Simulation summary

## GaAl5 (P-6m2)
MS-B86bl results
near-Fermi-level density of states (DOS, window half-width ≈ 0.4 eV): 0.374 states/eV per atom